Computed values

a Ge dangling bond (backed by two Ge and one O) with added OH near the interface of SiO2 on Ge(001), 0.6 Å into the Ge from interface 1; DFT-r2SCAN (remark: one site in one model; the site was built around H, so may be tight; a lower structure may be missing; not checked against measurements); binding energy of OH at the defect relative to a free OH radical (positive if bound), same charge 0 before and after 4.00 eV; binding energy (positive if bound) relative to a free OH radical (Fermi level at the VBM of Ge) 3.81 eV; binding energy (positive if bound) relative to a free OH radical (Fermi level at mid-gap of Ge) 3.68 eV; binding energy (positive if bound) relative to a free OH radical (Fermi level at the CBM of Ge) 3.55 eV